orthorhombic nickel monoaluminide [Amm2, #38], Amm2 symmetry before relaxation by DFT-r2SCAN (remark: doubtful: it includes the strain energy of another functional's geometry) -> energy of formation -0.46 eV per atom [measured: NiAl (CsCl type, Pm-3m): formation enthalpy = -28.3 kcal/mol (298 K)]
rhombohedral Pt2RbS3 [R-3m, #166] by DFT-r2SCAN -> energy of formation -0.83 eV per atom
monoclinic CrKP2S7 [C2, #5] by PET-OMat-S (machine-learned potential) -> energy of formation -0.57 eV per atom
orthorhombic InBPAs [Ima2, #46] by LAK (remark: doubtful: it includes the strain energy of another functional's geometry) -> energy of formation 0.07 eV per atom
monoclinic ordered AlSe0.625S0.375 [Pm, #6] by PET-OMat-S+D3(BJ) (machine-learned potential) -> energy of formation -0.74 eV per atom
tetragonal TiVCN [P4/mmm, #123] by DFT-PBEsol -> energy of formation -1.12 eV per atom
trigonal ordered Ta0.75Nb0.25Co2 [P3m1, #156] by PET-OMat-S (machine-learned potential) -> energy of formation -0.20 eV per atom
WTaSeTe3 [Pm] by optB88-vdW -> energy of formation -0.30 eV per atom